DFT results

With r²SCAN+rVV10 with PBEsol's Born charges and ε∞, we obtain for perovskite-type BaTiO3 with 2 La and 1 vacancy, both on the Ba sublattice, per 8 formula units (minimum-energy arrangement among those tried, cell and ions relaxed to zero stress, Cm, pseudocubic directions a ≤ b ≤ c, single-domain state, fixed cell, 0 K) (remark: this method missed its lab check; functionals disagree on how polar it is; seems to include a switch that may be irreversible; the cell is polar, so this may be a frozen ferroelectric's response) a permittivity between fields of ±1 MV/cm (along a) of 257, a polarization induced by 1 MV/cm (along a, in the stiffer sense) of 9.70 μC/cm², an energy density stored at 1 MV/cm (along a, in the stiffer sense) of 4.16 J/cm³, a polarization induced by 1 MV/cm (along a, in the softer sense) of 35.64 μC/cm² and an energy density stored at 1 MV/cm (along a, in the softer sense) of 4.72 J/cm³.
With rev-vdW-DF2, we obtain for a 5-layer stack of BN in Ab Bc Ab Bc Cb stacking (bottom-up stacking notation, uppercase anions) (remark: not checked against measurements) a calculated band gap of 4.17 eV.
Calculations on a Ru self-adatom on Ru(0001) with 25 at.% Pd in the outermost layer with transition-state theory on r²SCAN+rVV10 (remark: not checked against measurements; the added element's arrangement is assumed) yield a rate per path of hopping in the easiest direction (25 °C) of 4.9e-09 s⁻¹, a rate per path of hopping in the easiest direction (100 °C) of 8.5e-05 s⁻¹, a rate per path of hopping in the easiest direction (250 °C) of 5.7 s⁻¹ and a rate per path of hopping in the easiest direction (400 °C) of 2700 s⁻¹.
Calculations on a freestanding (110) thin film (t = 1.41 nm) of copper dialuminide in I4/mcm (13 atomic planes, both surfaces truncated at the Al plane 1.35 Å above the next Al plane, current in the [1-1-1] direction at 300 K) with PBEsol on rescaled r²SCAN geometries (remark: not checked against measurements) yield a ballistic conductance per width of 14.6 G₀/nm, a ballistic conductance per cross-sectional area of 0.801 ×10¹⁵ S/m², a ratio to the bulk's ballistic conductance per area of 0.814 and a ratio to the bulk's conductivity (at the same constant relaxation time) of 0.651.
Calculations on the reaction O-H* + Hf(NMe2)4 → O-Hf(NMe2)3* + HNMe2 (first ligand exchange) on hydroxylated m-ZrO2(001), OH_br density = 7.5 nm⁻² (br = bridging) (lateral cell area of 1.07 nm²) with ωB97M-V//r²SCAN+rVV10 (remark: not checked against measurements) yield a reaction energy (from the separated reactants to the separated products) of -2.54 eV, a reaction energy (from the separated reactants to the separated products, at the best site found) of -3.08 eV, a reaction energy (from the separated reactants to the adsorbed products, before desorption) of -3.19 eV and a desorption energy of the gaseous product of 0.65 eV.
With detailed balance with unit sticking on RPBE//rev-vdW-DF2, we obtain for RuF5 adsorbed on the Al-terminated RuAl(100) surface (remark: the same calculation in rev-vdW-DF2 missed its lab check on binding energies) a log10 of the desorption rate constant in s⁻¹ (200 °C) of -63.4, a log10 of the desorption rate constant in s⁻¹ (300 °C) of -49.1 and a log10 of the desorption rate constant in s⁻¹ (400 °C) of -39.1.
With HSE06 (partly with r²SCAN force constants) + T-matrix and Boltzmann transport, we obtain for a substitutional Ir impurity at the C site (IrC) in 4H-carborundum (4H, C(k) site, q = +1, defect concentration 1×10²⁰ cm⁻³, free-carrier scattering neglected) (remark: the same calculation in r2SCAN missed its lab check on dopants that give free carriers; from a small supercell, whose images affect the defect strongly) a mean phonon-defect scattering rate from the mass change alone (2 THz) of 4.9 ns⁻¹, a mean phonon-defect scattering rate from the mass change alone (3 THz) of 64 ns⁻¹, a mean phonon-defect scattering rate from the mass change alone (4 THz) of 800 ns⁻¹, a mean phonon-defect scattering rate from the mass change alone (6 THz) of 140 ns⁻¹, a mean phonon-defect scattering rate from the mass change alone (8 THz) of 63 ns⁻¹ and a mean phonon-defect scattering rate from the mass change alone (12 THz) of 80 ns⁻¹.
With r²SCAN, we obtain for a substitutional Ba impurity at the Al site (BaAl) in corundum (aluminum(III) oxide) a unpaired electrons (charge 0) of 1 and a unpaired electrons (charge -1) of 0.0.
With PBEsol on HSE06 geometries, we obtain for Zn on Si's site next to Zn on Si's site in diamond cubic Si in Fd-3m (charge +1, spin 1/2, about C2h symmetry, nucleus: Si with 4 Si at 2.35 to 2.36 Å, 3.82 Å from the atom with the most spin, mean of 2 alike) (remark: probably depends on the cell's size; sensitive to the k-mesh; the isotropic part lacks core polarization) an isotropic ²⁹Si hyperfine coupling a of -3.64 MHz and an axial ²⁹Si hyperfine coupling b (A∥ = a + 2b) of -2.02 MHz.
With harmonic transition-state theory on optB88-vdW//rev-vdW-DF2, we obtain for the surface reaction CH2CH(CH2)O_ads → CH2CHCH2_ads + O_ads on single-crystal Rh(211) (remark: the same calculation in rev-vdW-DF2 missed its lab check on barriers) a log10 of the forward rate constant in s⁻¹ (200 °C) of 10.0, a log10 of the forward rate constant in s⁻¹ (300 °C) of 10.6, a log10 of the forward rate constant in s⁻¹ (400 °C) of 11.0 and a log10 of the backward rate constant in s⁻¹ (300 °C, per site at unit coverages) of -3.5.
With ωB97X-D3(BJ), we obtain for gaseous SiMe3(iPr)⁺ (doublet, cation of: isopropyltrimethylsilane) a Hirshfeld charge on the Si atom of 0.50 e, a Hirshfeld charge on each methyl ligand of 0.02 e, a Hirshfeld charge on the isopropyl ligand of 0.43 e, a Hirshfeld spin population on the Si atom of 0.18, a Hirshfeld spin population on each methyl ligand of 0.03 and a Hirshfeld spin population on the isopropyl ligand of 0.71.
Calculations on the vacancy-Hf pair (VIn–HfIn) in indium gallium zinc oxide in P2/m (chemically ordered cations, lowest-energy relaxed structure in each charge state) with HSEsol (remark: not checked against measurements) yield a transition level above valence band (-1/-2) of 1.15 eV, a pressure coefficient of the transition level's height above the valence band (-1/-2) of -5 meV/GPa and a pressure coefficient of the transition level's depth below the conduction band (-1/-2) of 27 meV/GPa.